Computed values

Within optB88-vdW, a sheet of TiHfTaSe6 [Cm] (1 layer) is found to have a vacuum work function of 5.24 eV. Within optPBE-vdW, a (110) thin film of Ru2AuAl3 (slab thickness of about 11 Å, surface indexed in the ordered cell) is found to have a vacuum work function of 4.90 eV. Substitutional molybdenum on the chromium site (MoCr) in tetragonal CrAl3 [#139] (1 out of 8) was studied in r2SCAN, where its density of states N(E) averaged over approximately EF ± 0.4 eV equals 0.288 states/eV per atom, its spin polarisation of the electronic states near the Fermi level equals -11.37 %, its total spin moment ms of the cell equals 1.1 μ_B and its max. atomic spin moment ms equals 2.969 μ_B. triclinic Ag2CdSiSeTe3 [#1] was studied in r2SCAN, where its formation energy from the elements equals -0.26 eV/atom. CeRu4Sn6 [I-42m] was studied in LDA (remark: doubtful: it includes the strain energy of another functional's geometry), where its formation energy from the elements equals -0.34 eV/atom. trigonal HfSn2S6 [#164] was studied in r2SCAN+D3(BJ), where its a-axis length equals 3.646 Å and its cell length c equals 17.77 Å. A (010)-oriented surface of monoclinic Pd5Se [#12] (t_film = 8.7 Å) was studied in SevenNet-0 (machine-learned potential), where its surface energy per unit area equals 0.84 J/m^2. Within HSE06, a (11-20)-oriented surface of hexagonal Mg4PtPdGe2 [#187] (t_film = 4.4 Å) is found to have a density of states N(E) averaged over approximately EF ± 0.2 eV of 0.260 states/eV per atom. Ti2Al3Pt3 [Pmmn] was studied in r2SCAN+D3(BJ), where its formation energy from the elements equals -0.80 eV/atom. Within HSE06, a (110)-oriented surface of orthorhombic CoPt3Cu2 [#25] (t_film = 6.5 Å) is found to have a vacuum work function of 5.21 eV. Within r2SCAN+SOC, ScAuAg [I4mm] (remark: doubtful: it includes the strain energy of another functional's geometry) is found to have a formation energy from the elements of -0.65 eV/atom. Ti substituting for Zr in ZrV2O7 [Pa-3] (1 in 4) was studied in SCAN0, where its calculated largest gap near EF equals 4.801 eV and its calculated occupied-unoccupied gap equals 4.801 eV. Experiment gives undoped ZrV2O7 (Pa-3) an optical gap of 2.05 eV (ceramic, 298 K, UV-vis absorption).